formula  space group  case  method  remark  result
Zn2InAl3O8  R-3m  neutral Zn-on-Al antisite, 28-atom cell  MS-B86bl  -  net spin moment of the cell 0.999 μB; largest spin moment on one atom 0.137 μB
In5AlP4Sb2  Pmm2  neutral P-on-In antisite (next to 2 P and 2 Sb), 24-atom cell  r2SCAN+D3(BJ)  -  calculated widest gap near the Fermi level 0.243 eV; calculated gap between filled and empty levels 0.243 eV
AgCo  P-3m1  Pd_{Ag} defect, 1 in every 18 substituted  N12  -  density of states within about 0.4 eV of the Fermi level 0.785 states/eV per atom; spin polarisation near the Fermi level -60.02 %; net spin moment of the cell 29.05 μB; largest spin moment on one atom 1.668 μB
Cu3SbSe4  I-42m  -  vdW-DF-cx  -  density of states within about 0.4 eV of the Fermi level 0.379 states/eV per atom
Br2Pb2S  Cmcm  -  rev-vdW-DF2  -  calculated band gap 1.6 eV
AgTeCl5F  I4mm  -  r2SCAN-L  -  density of states within about 0.4 eV of the Fermi level 0.167 states/eV per atom
Al2SbBi  I-42d  (110) surface, 17.7 Å film  r2SCAN+rVV10  -  ionization energy 4.8 eV
Cd3Hg2S6Zn  P3m1  P_{S} defect (next to 4 Cd), 1 in every 18 substituted  DD-r2SCANH  doubtful  calculated widest gap near the Fermi level 1.098 eV; net spin moment of the cell 0.000 μB; largest spin moment on one atom 0.068 μB
CsCuSe2Zn  Cmme  neutral V_{Zn} defect, 30-atom supercell, elemental reference states  LDA  doubtful: it includes the strain energy of another functional's geometry  formation energy 1.9 eV
ordered Ga0.75Al0.25P0.25Sb0.75  P3m1  (11-20)-oriented surface, 4.2 Å thick film  HISS+SOC  doubtful: this k-mesh is coarse for a metal  electron affinity 3.6 eV
NiTi  Pnma  (010) surface, 4.1 Å film  LDA  -  density of states within about 0.2 eV of the Fermi level 1.098 states/eV per atom
CoMn2O4S2  Cm  -  PBEsol+DMFT  -  largest lasting moment of a d shell in the paramagnet 3.038 μB; largest instantaneous moment of a d shell 3.251 μB
Ge2NbSc2Ti  P-4m2  (001)-oriented surface, 22.0 Å thick film  TASK  -  density of states within about 0.2 eV of the Fermi level 0.581 states/eV per atom
Zr2Sn3S3Se7  Cm  sheet, 1 layer  r2SCAN+D3(BJ)  -  cleavage energy 0.3 J/m2
AgCs3K2Sb2  R-3m  -  GGA-PBEsol  -  mean electron effective mass 0.19 m_e
Cr4V5Zn  P4/mmm  (101)-oriented surface, 11.4 Å thick film  HSE06  doubtful: it includes the strain energy of another functional's geometry  surface energy 3.0 J/m2
Mg6SSeTe4  Cm  -  rMS-RPBEl  -  mean electron effective mass 0.22 m_e
CdZr  P4/nmm  (110)-oriented surface, 6.5 Å thick film  LDA  -  density of states within about 0.2 eV of the Fermi level 1.373 states/eV per atom
Au2CuSc3Zn3  P-62m  (10-10)-oriented surface, 18.2 Å thick film  HSE06  -  density of states within about 0.2 eV of the Fermi level 0.543 states/eV per atom
CrRh2Te4  C2/m  (001)-oriented surface, 11.8 Å thick film  HSE06  -  density of states within about 0.2 eV of the Fermi level 0.335 states/eV per atom; spin polarisation near the Fermi level 28.78 %; largest spin moment on one atom 3.437 μB
LaPdZnGe2  I-4m2  neutral La-on-Pd antisite, 25-atom cell  r²SCAN  -  mean outward shift of the defect site's first shell of neighbours 0.254 Å; largest shift of a host atom 0.259 Å
ZrTiMn4  -  (10-10) film, about 12 Å thick  GGA-PBEsol  -  density of states within about 0.2 eV of the Fermi level 1.288 states/eV per atom
FeCo3B4  Pm  Mn substituting for Co (site 1 of 3), 1 in 12  r²SCAN  -  substitution energy 0.0 eV
GaInS3  P6_1  Cd_{In} defect, 1 in every 6 substituted  PBEsol+D3(BJ)  -  net spin moment of the cell 1 μB; largest spin moment on one atom 0.261 μB
HfSe4Te  C2/m  freestanding sheet, 1 layer thick  r2SCAN+D3(BJ)  doubtful  mean electron effective mass 0.17 m_e
Br3InMg  Pnma  (010)-oriented surface, 5.9 Å thick film  AM05  -  electron affinity 2.6 eV
AgAuPdSn  F-43m  -  r²SCAN  -  density of states within about 0.2 eV of the Fermi level 0.335 states/eV per atom; mean Fermi velocity 9.989 10⁵ m/s
CN2NbTi2  I4mm  (100)-oriented surface, 9.1 Å thick film  BEEF-vdW  doubtful: it includes the strain energy of another functional's geometry  surface energy 2.8 J/m2
Mg3HgTeSe3  R3m  -  r²SCAN  doubtful  hole mass (harmonic mean over directions) 0.381 m_e
Chevrel-phase Mo3Se4  -  C_{Se} defect (3-fold site), 1 in every 16 substituted  r²SCAN  -  substitution energy 2.9 eV
GeLaTi  P4/nmm  (100)-oriented surface, 4.1 Å thick film  PBEsol+SOC  -  calculated band gap 0.0 eV
V2Mn3CoSi2  R3m  Ga substituting for Co, 1 in 4  HSE06  -  density of states within about 0.4 eV of the Fermi level 0.051 states/eV per atom